Computed values

HSE06-D3(BJ)//r2SCAN+rVV10 run on fluorinated anatase TiO2(101) (10.3 F nm⁻²), reaction Ti(acac)2* + F* + Hacac(g) → Ti(acac)3* + HF(g) at a top Ti atom (originally bonded to 4 O and 2 F), lateral cell area of 1.16 nm² (remark: not checked against measurements; a state may be metastable; crowded by its periodic images) finished: energy change on ligand uptake = 0.72 eV
rev-vdW-DF2//r2SCAN+rVV10 run on fluorinated wurtzite ZnO(10-10) with 11.9 F/nm², reaction ZnBr* + F* + HBr(g) → ZnBr2* + HF(g) at a top Zn atom (originally bonded to 4 F and 1 O), lateral cell area of 1.34 nm² (remark: not checked against measurements; a state may be metastable; the surface is metastable, as it has a lower form) finished: energy change on ligand uptake = -0.52 eV
HSE06-D3(BJ)//r2SCAN+rVV10 run on α-AlF3(01-12) at its fivefold-coordinated site, reaction Al* + F* + H2(g) → AlH* + HF(g) at a top Al atom (originally bonded to 5 F), lateral cell area of 1.92 nm² (remark: not checked against measurements; a state may be metastable) finished: energy change on ligand uptake = 2.10 eV
RPBE//r2SCAN+rVV10 run on bare (0001) face of alpha-phase Al2O3, reaction Al(hfac)* + Hhfac(g) → Al(hfac)2* + H* (on O) at a top Al atom (originally bonded to 3 O), lateral cell area of 1.37 nm² (remark: not checked against measurements; crowded by its periodic images) finished: energy change on ligand uptake = -0.90 eV
RPBE//r2SCAN+rVV10 run on glassy HfF4, reaction HfBr2* + F* + SiBr4(g) → HfBr3* + SiFBr3(g) at a top Hf atom (originally bonded to 6 F), lateral cell area of 1.39 nm² (remark: not checked against measurements; a state may be metastable; one site of one small amorphous model) finished: energy change on ligand uptake = 0.17 eV
ωB97M-V//r2SCAN+rVV10 run on MgCl2(10-14), reaction Mg(py)* + pyridine(g) → Mg(py)2* (py = pyridine) at a top Mg atom (originally bonded to 5 Cl), lateral cell area of 1.56 nm² (remark: not checked against measurements; a state may be metastable) finished: energy change on ligand uptake = -0.30 eV
r2SCAN+rVV10 run on fluorinated monoclinic ZrO2(-111), with 18.0 F per nm², reaction Zr(C2H5)* + F* + C2H6(g) → Zr(C2H5)2* + HF(g) at a top Zr atom (originally bonded to already come out onto the surface, 6.4 Å from its site, and has 6 F), in a rebuilt form of the surface, 1.33 nm² cell (remark: not checked against measurements; includes a rearrangement of the surface; the surface has many rebuilt forms, and lower ones may exist; the surface is metastable, as it has a lower form) finished: energy change on ligand uptake = 2.70 eV
HSE06-D3(BJ)//r2SCAN+rVV10 run on fluorinated bixbyite In2O3(111), with 3.4 F per nm², reaction In* + F* + C2H6(g) → In(C2H5)* + HF(g) at a top In atom (originally bonded to 3 O and 3 F), 1.78 nm² cell (remark: not checked against measurements; a state may be metastable) finished: energy change on ligand uptake = 1.85 eV
RPBE//r2SCAN+rVV10 run on NiCl2(10-14), reaction Ni* + Cl* + H(Me2amd)(g) → Ni(Me2amd)* + HCl(g) (Me2amd = N,N'-dimethylacetamidinate) at a top Ni atom (originally bonded to 5 Cl), 1.44 nm² cell (remark: not checked against measurements) finished: energy change on ligand uptake = 0.66 eV
RPBE//r2SCAN+rVV10 run on glassy AlOF, reaction Al(CH3)2* + F* + Al(CH3)3(g) → Al(CH3)3* + AlF(CH3)2(g) at a top Al atom (originally bonded to 4 F and 2 O), 1.39 nm² cell of a rebuilt version of the surface (remark: not checked against measurements; a state may be metastable; one site of one small amorphous model) finished: energy change on ligand uptake = 0.40 eV
HSE06-D3(BJ)//r2SCAN+rVV10 run on amorphous HfO2 (6.7 F nm⁻²), reaction Hf* + F* + H2(g) → HfH* + HF(g) at a top Hf atom (originally bonded to 5 F and 1 O), lateral cell area of 1.19 nm² (remark: not checked against measurements; one patch of a glass that a learned potential made; the surface is metastable, as it has a lower form) finished: energy change on ligand uptake = 1.88 eV
RPBE//r2SCAN+rVV10 run on ScF3 (100) facet at its site of sixfold coordination, reaction Sc* + F* + CH4(g) → Sc(CH3)* + HF(g) at a top Sc atom (originally bonded to 6 F), lateral cell area of 1.62 nm² (remark: not checked against measurements) finished: energy change on ligand uptake = 2.62 eV
r2SCAN+rVV10 run on β-ZrF4 (100) facet, reaction ZrCl2* + F* + HCl(g) → ZrCl3* + HF(g) at a top Zr atom (originally bonded to 6 F), lateral cell area of 1.54 nm² (remark: not checked against measurements; a state may be metastable) finished: energy change on ligand uptake = 0.60 eV
r2SCAN+rVV10 run on fivefold-coordinated site on GaF3(01-12), reaction Ga* + F* + Zn(C2H5)2(g) → Ga(C2H5)* + ZnF(C2H5)(g) at a top Ga atom (originally bonded to 5 F), lateral cell area of 2.01 nm² (remark: not checked against measurements; a state may be metastable) finished: energy change on ligand uptake = 0.09 eV
HSE06-D3(BJ)//r2SCAN+rVV10 run on β-ZrF4(100), reaction Zr* + F* + C2H6(g) → Zr(C2H5)* + HF(g) at a top Zr atom (originally bonded to 6 F), 1.54 nm² cell (remark: not checked against measurements) finished: energy change on ligand uptake = 2.01 eV
RPBE//r2SCAN+rVV10 run on (100)-oriented δ-ZnCl2 surface, reaction Zn(PMe3)* + PMe3(g) → Zn(PMe3)2* at a top Zn atom (originally bonded to 4 Cl), lateral cell area of 1.82 nm² (remark: not checked against measurements; a state may be metastable) finished: energy change on ligand uptake = 0.38 eV
HSE06-D3(BJ)//r2SCAN+rVV10 run on LaF3(0001), reaction La(acac)* + F* + Hacac(g) → La(acac)2* + HF(g) at a top La atom (originally bonded to 9 F), lateral cell area of 1.33 nm² (remark: not checked against measurements; a state may be metastable) finished: energy change on ligand uptake = -0.02 eV
ωB97M-V//r2SCAN+rVV10 run on NiF2(110), reaction NiCl* + F* + SiCl4(g) → NiCl2* + SiFCl3(g) at a top Ni atom (originally bonded to 5 F), lateral cell area of 1.20 nm² (remark: not checked against measurements; a state may be metastable) finished: energy change on ligand uptake = -0.51 eV
rev-vdW-DF2//r2SCAN+rVV10 run on bare β-Ga2O3(010), reaction GaCl3(PMe3)* + PMe3(g) → GaCl3(PMe3)2* at a top Ga atom (originally bonded to 3 O), 1.37 nm² cell (remark: not checked against measurements; a state may be metastable; the surface is metastable, as it has a lower form) finished: energy change on ligand uptake = -0.55 eV